According to DFT-r2SCAN, CuPt-ordered GaP$_{0.5}$As$_{0.5}$ (space group R3m) has a lattice constant a of 3.929 Å, a unit cell dimension c of 19.25 Å, a ρ$_{calc}$ of 4.748 g cm⁻³, an average distance from each atom to its closest neighbor of 2.384 Å and a shortest interatomic contact of 2.360 Å.

At the DFT-r2SCAN level, intermetallic CoMg$_4$ (space group Pm$\bar{3}$m) shows a ρ$_{calc}$ of 2.380 g cm⁻³, an average distance from each atom to its closest neighbor of 2.586 Å, a lattice constant a of 4.776 Å and an average bond length from Mg to its 2 closest atoms of 2.635 Å.

According to DFT-HSE06, Zn substituting for Li in Li2Ba2ZrS5 (space group C2/m) (1 in 6) has a calculated largest gap near E$_F$ of 1.855 eV and a calculated highest occupied to lowest unoccupied eigenvalue gap of 0.000 eV.

At the DFT-r2SCAN level, Mn substituting for Si (site 2 of 4) in 8H-SiC (space group P63mc) (12.5% Mn) shows a calculated highest occupied to lowest unoccupied eigenvalue gap of 0.000 eV.

According to DFT-r2SCAN, the intermetallic Sr$_3$AgIn (001) surface (space group Cmcm) (film thickness 11.3 Å) has a specific surface energy of 0.52 J m⁻².

According to DFT-r2SCAN, ordered ZrW$_{0.5}$Mo$_{1.5}$ (space group R$\bar{3}$m) has a N(E) within ~0.4 eV of E$_F$ of 0.536 states/eV per atom.

At the vdW-DF2 level, Ta4V4Pd (space group Cm) (remark: doubtful: it includes the strain energy of another functional's geometry) shows a mixing energy relative to Ta$_8$Pd and V$_8$Pd in the I4/mmm structure of 24.46 meV atom⁻¹.

According to DFT-r2SCAN, HfNi$_2$Si$_2$ (hafnium nickel silicide) (space group I4/mmm) has an atomic volume of 13.3 Å³/atom.

According to DFT-r2SCAN, K2PRb (space group Fm-3m) has an atomic volume of 31.8 Å³/atom.

At the SevenNet-0 (machine-learned potential) level, the (11-20) surface of KLiRhF6 (space group P312) (10.5 Å film) shows a specific surface energy of 0.62 J m⁻².

At the DFT-PBEsol level, the intermetallic Mn$_3$Fe (10$\bar{1}$0) surface (space group P6$_3$/mmc) (film thickness 12.7 Å) (remark: doubtful) shows a specific surface energy of 3.29 J m⁻².

According to DFT-PBEsol, KGeO$_6$I (space group P312) has a m$_e$* of 0.63 m_0.